Simulation summary

optB88-vdW//rev-vdW-DF2 predicts that Mo(CH3)Cl2(ads) → Mo(CH3)Cl(ads) + Cl(ads) on the Mo(110) surface (remark: the same calculation in rev-vdW-DF2 missed its lab check) has a forward barrier E_a,fwd, referenced to the adsorbed reactant of 0.09 eV.

rev-vdW-DF2 gives CCHC(ads) → CHC(ads) + C(ads) on Ru(0001) (remark: this method missed its lab check) a forward barrier E_a,fwd, referenced to the adsorbed reactant of 0.91 eV.